Compound & Symmetry & Case & Theory & Remark & Result \\
\hline
SrSi2-type BaSi2 & - & nitrogen at the silicon position (NSi), 1 of 32 replaced & GGA-PBEsol & - & calculated gap between the highest occupied and lowest unoccupied levels 0.000 eV \\
Cu2CdGeSe3Te & Cm, monoclinic & bismuth at the tellurium position (BiTe), 1 of 4 replaced & optPBE-vdW & doubtful: the moment doesn't fit the electron count, so bands are partly filled on this k-mesh & calculated gap between the highest occupied and lowest unoccupied levels 0.000 eV \\
Sb4Te3 & R-3m, rhombohedral & sulfur at the tellurium position (STe) (3-fold site), 1 of 12 replaced & HISS & - & calculated gap between the highest occupied and lowest unoccupied levels 0.116 eV \\
Cs2IrOCl5 & Cmcm, orthorhombic & neutral native chlorine interstitial (Cl(i)), simulation box of 36 atoms & HSE & - & calculated gap between the highest occupied and lowest unoccupied levels 1.911 eV; net spin magnetisation per cell 7 Bohr magnetons; highest spin magnetic moment among all atomic sites 0.883 Bohr magnetons \\
BaGe2As2 & P42mc, tetragonal & phosphorus at the arsenic position (PAs), P doping level: 6.25% & PBEsol+D3(BJ) & - & calculated gap between the highest occupied and lowest unoccupied levels 0.095 eV \\
Li5CuO4 & C2/m & - & HISS & - & calculated gap between the highest occupied and lowest unoccupied levels 3.356 eV \\
W2MoS4Te2 & - & neutral molybdenum on the tellurium site (MoTe) (next to 1 Mo and 2 W) in a sheet, simulation box of 27 atoms & LDA & - & calculated gap between the highest occupied and lowest unoccupied levels 0.285 eV \\
YAgW2O8 & C2/m, monoclinic & neutral tungsten vacancy (VW) (4-fold site), simulation box of 24 atoms & r²SCAN & - & calculated gap between the highest occupied and lowest unoccupied levels 0.944 eV \\